According to DD-PBE0 on HSE06 geometries, the P–H complex (P_Si–Hᵢ) in zircon-type HfSiO₄ (charge -1, spin 1/2, about C1 symmetry, nucleus: O with 1 P at 1.73 Å and 2 Hf at 2.09 to 2.12 Å, 1.73 Å from the atom with the most spin) (remark: this charge is never the stable one; the sign means little, as η is near 1) has a CQ(¹⁷O) of -3.68 MHz.
According to transition-state theory on PBEsol, a single Hf adatom at a close-packed step on the Ta(110) surface (remark: the same calculation in r2SCAN+rVV10 missed its lab check on barriers) has an edge-diffusion jump rate per path along the base of the step at 25 °C of 950000 s⁻¹, an edge-diffusion jump rate per path along the base of the step at 100 °C of 1.7e+07 s⁻¹, an edge-diffusion jump rate per path along the base of the step at 250 °C of 4.6e+08 s⁻¹ and an edge-diffusion jump rate per path along the base of the step at 400 °C of 2.9e+09 s⁻¹.